Calculated properties

compound; symmetry; system; functional; remark; result
cubic Sc2O3; Ia-3; Al on Sc's site next to Zr on Sc's site, in its lowest form at each charge; r2SCAN; not checked against measurements; defect relaxation volume for q = 0 -5.0 Å^3
In-Zn-O in the amorphous phase (In:Zn at. ratio 1:5); -; "Zn atom (bonded to 4 O; 3.20 Å from the defect) at interstitial H (charge -1; as H on metal; nearest metals In at 1.8 Å, Zn at 1.8 Å, Zn at 2.8 Å, Zn at 2.9 Å and Zn at 3.0 Å)"; r2SCAN; "not checked against measurements; a learned potential made the glass; usually not the lowest form at this charge; without the cell's charged background, about 0.2 eV higher per unit of positive charge; with the core hole its sign may differ"; "Zn 1s BE shift (initial state only) vs. mean Zn BE of the defect-free film -0.36 eV; initial-state Zn 1s core-level binding energy shift relative to the same atom in the defect-free structure -0.05 eV"
amorphous phase of In-Ga-Zn-O with 1:3:6 cation stoichiometry; -; "O atom (bonded to 1 Ga and 3 Zn; 2.92 Å from the defect) at an O vacancy holding two H (charge +2; as one H on metal and a hydroxyl; the missing O was bonded to 2 Ga and 1 Zn; nearest metals Ga at 1.8 Å, Ga at 1.9 Å, Zn at 2.6 Å, Zn at 3.2 Å and Ga at 3.4 Å)"; LAK on r2SCAN geometries; "such values missed their lab check; a learned potential made the glass"; ¹⁷O QCC (C_Q) -3.49 MHz
amorphous phase of In-Ga-Zn-O with 3:2:1 cation stoichiometry; -; "O atom (neighbours In at 2.04 Å (which has 5 O), In at 2.07 Å (4 O), In at 2.25 Å (4 O); 3.54 Å from the defect) at an O vacancy (charge 0; the missing O was bonded to 2 In and 1 Ga; nearest metals In at 1.8 Å, In at 2.3 Å, Ga at 2.6 Å, Ga at 3.0 Å and Ga at 3.3 Å), 1 eV broadening, energy scale calibrated to ZnO's measured peak"; r2SCAN with half a core hole; "such values missed their lab check; a learned potential made the glass; it may ionize in a larger cell"; "O K-edge absorption onset at a cross section of 0.25 Mb 530.38 eV; center of gravity of the O K-edge absorption from 528 to 548 eV 538.13 eV; O K-edge XAS peak position (1st of 4 peaks) 532.7 eV; energy of the 2nd of 4 maxima in the oxygen K-edge X-ray absorption spectrum 536.5 eV; O K-edge XANES peak position (peak 3 of 4) 543.8 eV; location of the 4th of 4 maxima in the O K-edge absorption cross-section 546.4 eV"